* Pt₄Pd₃NiSi₈ (Pm), biaxially strained by +3% in the (001) plane: DFT-PBEsol (remark: doubtful) energy relative to the unstrained cell 22.11 meV/atom